Calculated properties

## boron monoarsenide (F-43m, cubic), [11-2] shear on (111) at fixed hydrostatic p = 4 GPa, other σij relaxed, σ and ε taken with respect to the unsheared state at p
r²SCAN results
relative volume change at 21% shear strain: -0.3 %
relative volume change at 24.5% shear strain: -0.6 %
relative volume change at 28% shear strain: -0.9 %
relative volume change at 31.5% shear strain: -1.2 %
relative volume change at 35% shear strain: -1.6 %
relative volume change at 38.5% shear strain: -2.0 %

## vapor-phase ligand metathesis of MoO2Br2 with TiCl4 giving MoO2BrCl and TiBrCl3
ωB97M-V//ωB97X-D3(BJ) results
remark: not checked against measurements; a lower saddle may exist
TS enthalpy at 298 K relative to separated reactants (singlet pathway, step 2 of 2): 26.5 kJ/mol

## cubic aluminium arsenide, Be_Al-H_i pair, charge 0, C3v symmetry, local vibrational mode: the 4th highest of 5, 2-fold degenerate, in a phonon gap
r²SCAN results
remark: its lab check passed, but had no case like this
Δω_harm (H→D at the defect): -59.6 cm^-1
ν(H)/ν(D) (harmonic, H → D at the defect): 1.229

## adsorbate-free Ti(0001), C atom (in C4H10NSi; bonded to 3 H and N; one of 2 alike) of reacted SiMe2(NMe2)2 (split into C4H10NSi (on Ti), 2 × H (on Ti) and C2H6N (on Ti)), θ = 0.84 nm⁻²
r2SCAN on r2SCAN+rVV10 geometries results
remark: other products may be lower
net Bader charge of the carbon atom in the ground state: 0.43 e
range (max − min) of C 1s shifts over like atoms in the initial-state approximation: 0.11 eV